Simulation summary

Compound; System; Theory; Remark; Result
S substituting for Ti at the coincidence interface of C54 TiSi2(001) with bcc Ta(110); one solute atom per 1.18 nm², matched at 6:15 surface cells, rotated by 10.7°, Ta strained by 1.6% and 0.2%, with a the shortest axis and c the longest; r2SCAN meta-GGA; "not checked against measurements; an idealized interface, with no sites tried inside the Ta"; minimum segregation energy over all sites, relative to a substitutional site in bulk TiSi2 (negative if bound) -3.26 eV
WC-type tantalum nitride; substitutional Ga on the Ta site; RPBE; not checked against measurements; "relaxation volume ΔV_rel 0.9 Å³; rate of change of formation energy with (001) in-plane biaxial tensile strain 20 meV/%; slope of defect formation energy vs. axial tensile strain, uniaxial stress in the [100] direction 7 meV/%"
elementary step CHCC* + * → CH* + C2* on Ru(10-15); -; rev-vdW-DF2; -; "C–C distance at the transition state (breaking bond) 2.01 angstrom; magnitude of the TS imaginary frequency with the slab atoms held fixed 70 cm-1; total net Bader charge of the adsorbed species in the TS geometry -1.20 e; E_ZPE(TS) − E_ZPE(IS) -0.06 eV"
Hf0.5Zr0.5O2 + 18.8 at.% Gd (cation basis), orthorhombic Pbca, antipolar, with 4.69% of O sites empty to balance the dopant charge; stress-free, one quasi-random Hf13Zr13Gd6O61 cell; r2SCAN+rVV10; "the antipolar phase is strongly distorted; a more distorted form of the stress-free antipolar phase is lower"; crystal volume per cation-sublattice site 34.51 Å³